compound & space group & system & theory & result \\
\hline
CaBi2O6 & P4_2/mnm, no. 136 & - & optB88-vdW & calculated HOMO-LUMO gap 0.000 eV \\
(100) CsAgCdTe2 surface & I-4m2, no. 119 & film 9.1 angstroms in thickness & N12-SX & calculated band gap 1.90 eV \\
ScPdP & P31m, no. 157 & Ag-for-Pd substitution, site fraction 1/9 & DFT-r2SCAN & ΔE_sub 1.52 eV \\
IrPdCuGa & F-43m, no. 216 & Sn-for-Ga substitution, site fraction 1/8 & DFT-PBEsol & D(E) averaged from about 0.4 eV below to about 0.4 eV above EF 0.383 states/eV per atom \\